According to r2SCAN+rVV10, SbTe2 (space group P-3m1) has an exfoliation energy (E_exf) of 23.9 meV Å⁻² and an exfoliation energy without dispersion correction of 6.2 meV Å⁻². According to the study of doping limits (r2SCAN, against HSE06's band edges), cubic Ag2MoO4 has an upper limit of the Fermi level under n-type doping, measured down from the CBM of 1.65 eV.